CsCl-type RuAl with its (110) face coated by a thin layer of melt-quenched Al2O3, areal atomic density of layer 50 nm⁻², 2 samples averaged, 101 Å² periodic surface cell / PBEsol + Boltzmann transport (remark: the same calculation in r2SCAN missed its lab check on pure metals; a learned potential made the layer) / surface diffuseness 1 − p (0 = fully specular): 0.665 / excess resistivity × film thickness per surface, thick-film limit, mean over current directions: 7.22 μΩ cm nm / thickness-normalized surface resistivity contribution, Δρ·t per surface, thick film, [001] current direction: 3.69 μΩ cm nm / thickness-normalized surface resistivity contribution, Δρ·t per surface, thick film, [1-10] current direction: 10.77 μΩ cm nm
amorphous TiO2 surface with an OH density of 4.1 nm⁻², reaction [C2H3O2]* + Ru(tmm)(CO)3 → [C2H3O2]Ru(tmm)(CO)2* + CO (Ru(tmm)(CO)3 = tricarbonyl(trimethylenemethane)ruthenium) at a full inhibitor layer of acetic acid (bound by AcOH + OH* → C2H3O2* + H2O; 4.1 per nm²), slab cell with a surface area of 1.46 nm² / HSE06-D3(BJ)//r2SCAN+rVV10 (remark: not checked against measurements; an unconfirmed saddle; one patch of a glass that a learned potential made) / ΔE‡ relative to the separated reactants: 1.10 eV / transition-state energy relative to the adsorbed state: 2.00 eV
gaseous tris(tert-butyl)aluminium (Al(tBu)3), Al atom (bonded to 3 C), free molecule / HSE06 ΔSCF on r2SCAN+rVV10 geometries (remark: its lab check passed, but lacked some of these elements; its calibration, in a metal, may not carry over) / Al 2p3/2 photoelectron peak position on a vacuum-referenced binding-energy scale calibrated with one experimental line: 78.65 eV
gas-phase reaction ZrCp2Me2 → ZrCp2Me + Me / PBE0-D3(BJ) / R(Zr-C_LG) in the reactant, LG = leaving group: 2.269 Å / total Wiberg-Mayer bond order to the leaving ligand: 0.82 / relaxed force constant of the bond that breaks: 160 N/m / q_Bader(LG), reactant (LG = leaving group): -0.55 e / non-ZPE-corrected dissociation energy to fragments in their unrelaxed geometries: 323 kJ/mol
amorphous In-Zn oxide (In:Zn = 1:1), In atom (bonded to 5 O and 1 H; to 6 O without the defect; 2.15 Å from the defect) at an O vacancy holding two H (charge +2; as one H on metal and a hydroxyl; the missing O was bonded to 3 In and 1 Zn; nearest metals Zn at 1.9 Å, In at 2.2 Å, In at 2.2 Å, In at 2.7 Å and Zn at 3.3 Å) / LAK on r2SCAN geometries (remark: such values missed their lab check, which had only other elements; a learned potential made the glass; the structure isn't a minimum in HSE06) / ¹¹⁵In quadrupolar coupling constant C_Q: -135 MHz
zinc blende GaN with Sr on 25% of the cation sites and Sn on 25% of the cation sites, stress-free, one quasi-random Ga24Sr12Sn12N48 cell / HSE06 on r2SCAN+rVV10 geometries (remark: not checked against measurements) / valence band top measured from that of the wurtzite phase, using anion alignment: -0.02 eV / LUMO level relative to the wurtzite phase's LUMO, aligned at the anions: 0.05 eV
the reaction 3 RhCp(CO)2(g) + 2 Si2H6(g) → Rh3Si4(s) + 3 CpH(g) + 6 CO(g) + 9/2 H2(g) / optB88-vdW//rev-vdW-DF2 (remark: this method missed its lab check, putting depositions too far uphill) / ΔEel for the reaction: -1.49 eV / Gibbs reaction energy at 200 °C, all gases at 1 bar each: -6.73 eV / Gibbs reaction energy at 300 °C, all gases at 1 bar each: -7.75 eV / Gibbs reaction energy at 400 °C, all gases at 1 bar each: -8.76 eV
Cl adsorbed on clean Mo(110), coverage 10.7 nm⁻², A = 0.84 nm² per surface cell / r2SCAN+rVV10 (remark: this method missed its lab check on level shifts) / work function Φ: 5.34 eV / work function change relative to the unmodified surface: 0.68 eV
amorphous Al2O3 surface with an OH density of 7.2 nm⁻², reaction O-H* + AlMe3 → O-AlMe2* + CH4 (AlMe3 = trimethylaluminium) at a full inhibitor layer of (dimethylamino)trimethylsilane (bound by SiMe3(NMe2) + H* → SiC3H9* + C2H7N; 2.7 per nm²), 1.11 nm² surface unit cell, gas-phase pressure of 10 Pa / transition-state theory on r2SCAN+rVV10 (remark: not checked against measurements; one patch of a glass that a learned potential made; the slab has a lower form; with estimated vibrations) / Arrhenius parameter Ea for the rate constant from the adsorbed state at 250 °C: 0.57 eV / log₁₀ of the Arrhenius prefactor for the surface reaction starting from the adsorbed state, in s⁻¹, at 250 °C: 13.1 / log k (base 10, k in s⁻¹) for the surface reaction from the adsorbed state at 250 °C: 7.6 / log10 kr (reverse reaction, kr in s⁻¹) at 250 °C: -8.5 / Arrhenius-form activation energy for release of the gaseous product from the surface at 250 °C: 0.05 eV / log10 of the frequency factor for desorption of the gaseous product in s⁻¹ at 250 °C: 13.1
SiO adsorbed on Si-terminated Mo5Si3(110) / RPBE//rev-vdW-DF2 (remark: the same calculation in rev-vdW-DF2 missed its lab check on binding energies) / ΔG of adsorption at 200 °C and a pressure of 10 Pa, harmonic adsorbate model: -0.41 eV / ΔG of adsorption at 300 °C and a pressure of 10 Pa, harmonic adsorbate model: -0.16 eV / ΔG of adsorption at 400 °C and a pressure of 10 Pa, harmonic adsorbate model: 0.09 eV
a-SiO2 (4.1 OH/nm²), gain peak (mostly the O-H stretch of OH bonded to Si) in the infrared difference spectrum (after less before, reacting groups only, field normal to the surface, 20 cm-1 line width) of the step O-H* + O-HfCl3* → (O)2HfCl2* + HCl (earlier: HfCl4 binds at O-H and loses Cl as HCl), A_cell = 1.5 nm² / r2SCAN+rVV10 (remark: such values missed their lab check in r2SCAN+rVV10; one small patch, and a learned potential made the glass; the product may have lower forms) / band position (harmonic approximation): 3831 cm⁻¹
gaseous TiCl(NH2)2⁻, anion of: diamidochlorotitanium / ωB97M-V//ωB97X-D3(BJ) (remark: a ground state's spin is unsure) / GS spin multiplicity: 3